- 10H-ZnS [P63mc], (10-10) surface, ending in Zn3S3 over Zn4S4, from the bulk band edges: r²SCAN E_vac − E_VBM 6.50 eV [observed: ZnS (phase not stated): ionisation energy 7.5 eV (photothreshold)]